First-principles data

According to HSEsol, a (110)-oriented surface of YSc2Pd3 [P4/mmm] (t_film = 9.4 Å) has a calculated band gap of 0.00 eV.

At the HSE06 level, the (010) surface of Sc3Mn2PdGe3 [Amm2] (11.3 Å film) (remark: not the ground state) shows a calculated band gap of 0.00 eV.

According to HSE06, ScMnSi [Pnma] has a calculated band gap of 0.00 eV.

At the HSE06 level, a (10-10)-oriented surface of TiAl2 [P6_3/mmc] (t_film = 4.4 Å) shows a calculated band gap of 0.00 eV.

At the M06 level, Zn3Hg3Se4Te2 [Cm] shows a calculated band gap of 1.16 eV.

At the PBEsol level, PbSnSSe [C2/m] shows a calculated band gap of 0.00 eV.

At the LDA level, a (110)-oriented film of GaN (approximately 8 Å thick, with In on the outermost Ga sites) shows a calculated band gap of 0.00 eV.

At the rVV10 level, BiTeSe4 [P-1] shows a calculated band gap of 0.00 eV.